Calculated properties

compound & symmetry & system & functional & remark & result \\
\hline
TiP (titanium monophosphide) & Fm$\bar{3}$m & - & DFT (r2SCAN) & - & density of electronic states g(E) within roughly 0.2 eV on either side of the Fermi level 0.642 states/eV per atom; average v$_F$ 5.370 10⁵ m/s; arithmetic mean of the Voigt and Reuss shear moduli 89.14 GPa; Hill-averaged Young's modulus 221.5 GPa; C11 333.6 GPa; C12 48.08 GPa \\
Ni3AuC & Pm-3m & on the lattice of Ni3AuO & SOGGA & - & density of electronic states g(E) within roughly 0.2 eV on either side of the Fermi level 0.954 states/eV per atom; spin polarisation of the electronic states near the Fermi level 2.36 %; arithmetic mean of the Voigt and Reuss shear moduli 65.17 GPa; Hill-averaged Young's modulus 178.1 GPa; C11 358.9 GPa; C12 154.2 GPa \\
NaAc$_2$OsSe$_6$ & Fm$\bar{3}$m & - & DFT (PBEsol) & - & density of electronic states g(E) within roughly 0.2 eV on either side of the Fermi level 0.952 states/eV per atom \\
PrRhSi & P4/nmm & - & PBEsol+U & doubtful: the run may have ended in a false, metastable or unconverged electronic or spin state & density of electronic states g(E) within roughly 0.2 eV on either side of the Fermi level 0.995 states/eV per atom; spin polarisation of the electronic states near the Fermi level 51.94 %; largest atomic spin magnetic moment 2.409 μ_B \\
RuNi$_2$Al$_3$ & P$\bar{3}$m1 & (11$\bar{2}$0) biaxial strain, ε = -0.75% & DFT (LDA) & - & density of electronic states g(E) within roughly 0.2 eV on either side of the Fermi level 0.498 states/eV per atom \\
Au$_4$Ag$_2$In$_3$ & C2/m & - & vdW-DF-cx & doubtful: it relaxed to a cell whose proportions differ from the given one's by over 8% & density of electronic states g(E) within roughly 0.2 eV on either side of the Fermi level 0.296 states/eV per atom \\
Hf$_2$TaGe$_2$ & P4/mbm & - & BEEF-vdW & - & density of electronic states g(E) within roughly 0.2 eV on either side of the Fermi level 0.395 states/eV per atom \\
Zr$_4$HfSiN$_2$ & P$\bar{6}$m2 & - & DFT (PBEsol) & - & density of electronic states g(E) within roughly 0.2 eV on either side of the Fermi level 0.569 states/eV per atom; arithmetic mean of the Voigt and Reuss shear moduli 74.38 GPa; Hill-averaged Young's modulus 192.6 GPa; C11 255.5 GPa; C12 110.3 GPa; C13 97.94 GPa \\
TiCo$_2$PtSi$_4$ & Pm & - & DFT (r2SCAN) & - & density of electronic states g(E) within roughly 0.2 eV on either side of the Fermi level 0.453 states/eV per atom \\
LaCoPtSi$_2$ & P4/nmm & FM state & hybrid DFT (HSE06) & - & density of electronic states g(E) within roughly 0.2 eV on either side of the Fermi level 0.395 states/eV per atom; spin polarisation of the electronic states near the Fermi level -1.52 %; largest atomic spin magnetic moment 1.045 μ_B \\
Mg$_3$AlSn$_4$ & Pmmm & - & DFT (r2SCAN) & - & density of electronic states g(E) within roughly 0.2 eV on either side of the Fermi level 0.396 states/eV per atom \\
BaCaN$_4$ & C2 & [001], [010] shear strain component = +1.5% & DFT (r2SCAN) & - & density of electronic states g(E) within roughly 0.2 eV on either side of the Fermi level 0.443 states/eV per atom; strain energy per atom 0.407 meV atom⁻¹; stress in shear 0.549 GPa \\
CaCuSb & P6$_3$/mmc & - & vdW-DF-cx & - & density of electronic states g(E) within roughly 0.2 eV on either side of the Fermi level 0.081 states/eV per atom \\
La$_3$Zn$_2$Sn$_2$ & Immm & - & DFT (PBEsol) & - & density of electronic states g(E) within roughly 0.2 eV on either side of the Fermi level 0.903 states/eV per atom \\
Ru$_2$RhNi$_2$Ga$_5$ & R$\bar{3}$m & ε_[0001] = +0.5%, uniaxial & DFT (r2SCAN) & - & density of electronic states g(E) within roughly 0.2 eV on either side of the Fermi level 0.387 states/eV per atom; strain energy per atom 0.205 meV atom⁻¹; uniaxial stress σ (positive in tension) 1.150 GPa \\
Na2CuSbS4 & Amm2 & -1.5% biaxial strain in the (001) plane & DFT (PBEsol) & doubtful & density of electronic states g(E) within roughly 0.2 eV on either side of the Fermi level 0.646 states/eV per atom; strain energy per atom 1.301 meV atom⁻¹ \\
Ba2GaSe & Cmcm & +4.5% shear strain between [100] and [001] & mBEEF & - & density of electronic states g(E) within roughly 0.2 eV on either side of the Fermi level 0.574 states/eV per atom \\
LiInGe & F$\bar{4}$3m & lattice fixed to that of LiInSn & optB88-vdW & - & density of electronic states g(E) within roughly 0.2 eV on either side of the Fermi level 0.146 states/eV per atom; arithmetic mean of the Voigt and Reuss shear moduli 17.83 GPa; Hill-averaged Young's modulus 37.81 GPa; C11 39.36 GPa; C12 1.81 GPa; C44 17.22 GPa \\
TaW$_7$ & P4/mmm & biaxially strained by +2% in the (100) plane, cell otherwise fixed & N12 & - & density of electronic states g(E) within roughly 0.2 eV on either side of the Fermi level 0.377 states/eV per atom; strain energy per atom 24.70 meV atom⁻¹; average in-plane normal stress (+ tensile, − compressive) 12.65 GPa \\
Mn$_7$Os & I4/mmm & - & DFT (r2SCAN) & - & density of electronic states g(E) within roughly 0.2 eV on either side of the Fermi level 0.914 states/eV per atom; spin polarisation of the electronic states near the Fermi level -12.62 %; largest atomic spin magnetic moment 2.978 μ_B \\
Sb4GaN4As & I-4m2 & - & vdW-DF-cx & doubtful & density of electronic states g(E) within roughly 0.2 eV on either side of the Fermi level 0.357 states/eV per atom \\
Ti$_4$CN$_3$ & Cmmm & - & MS0 & - & density of electronic states g(E) within roughly 0.2 eV on either side of the Fermi level 0.353 states/eV per atom \\
ScHf5N4 & C2/m & - & DFT (PBEsol) & - & density of electronic states g(E) within roughly 0.2 eV on either side of the Fermi level 0.463 states/eV per atom \\
Ca$_2$Zn$_5$Al$_2$ & P4/mmm & lattice fixed to that of Ca$_2$Ag$_5$Al$_2$ & DFT (r2SCAN) & doubtful & density of electronic states g(E) within roughly 0.2 eV on either side of the Fermi level 0.378 states/eV per atom \\
PtCo$_7$ & P$\bar{6}$m2 & - & hybrid DFT (HSE06) & - & density of electronic states g(E) within roughly 0.2 eV on either side of the Fermi level 0.242 states/eV per atom; spin polarisation of the electronic states near the Fermi level -20.79 %; largest atomic spin magnetic moment 2.131 μ_B \\
Co$_6$Al & R$\bar{3}$ & at p = 1.5 GPa & DFT (PBEsol) & - & density of electronic states g(E) within roughly 0.2 eV on either side of the Fermi level 1.399 states/eV per atom; spin polarisation of the electronic states near the Fermi level -70.50 %; largest atomic spin magnetic moment 1.533 μ_B \\
Sr$_2$Pt$_2$SiGe$_5$ & Amm2 & - & DFT (r2SCAN) & - & density of electronic states g(E) within roughly 0.2 eV on either side of the Fermi level 0.311 states/eV per atom \\
La$_2$RhNiB$_2$N$_2$ & P$\bar{4}$m2 & - & hybrid DFT (HSE06) & - & density of electronic states g(E) within roughly 0.2 eV on either side of the Fermi level 0.210 states/eV per atom; arithmetic mean of the Voigt and Reuss shear moduli 81.90 GPa; Hill-averaged Young's modulus 211.7 GPa; C11 254.2 GPa; C12 119.7 GPa; C13 121.1 GPa \\
ScCrW4 & Cm & - & r²SCAN+rVV10 & - & density of electronic states g(E) within roughly 0.2 eV on either side of the Fermi level 0.678 states/eV per atom \\
NaAu$_3$MnTe$_4$ & P$\bar{4}$3m & lattice fixed to that of NaAu$_3$TiTe$_4$ & DFT (LDA) & doubtful & density of electronic states g(E) within roughly 0.2 eV on either side of the Fermi level 0.455 states/eV per atom \\
W$_2$RuPt & P4/mmm & lattice fixed to that of W$_2$RuNi & r²SCAN-L & doubtful & density of electronic states g(E) within roughly 0.2 eV on either side of the Fermi level 0.442 states/eV per atom \\
BaPdS2O & Cmcm & - & DFT (PBEsol) & - & density of electronic states g(E) within roughly 0.2 eV on either side of the Fermi level 0.489 states/eV per atom \\